Calculated properties

Formula	System	Functional	Remark	Charge state of the Hf atom by Bader charge partitioning [e]
Hf on Mo's site in a stack of monoclinic HfO2(010) between Mo(110) electrodes with 5.6 more O per nm²	outermost electrode layer at interface 1, site coordinated by 9 Mo + 2 O, 9.4×10¹³ cm⁻²	GGA-PBEsol	one site in one model	1.53